r²SCAN run on Sc3CoB7 (space group Cmcm) finished: mean Bader basin volume V_Bader of Sc = 9.7 Å3, mean Bader basin volume V_Bader of Co = 9.7 Å3, mean Bader basin volume V_Bader of B = 9.7 Å3
r²SCAN run on Ag2SnBi (space group P4/mmm) finished: mean Bader basin volume V_Bader of Ag = 20.8 Å3, mean Bader basin volume V_Bader of Sn = 23.4 Å3, mean Bader basin volume V_Bader of Bi = 28.2 Å3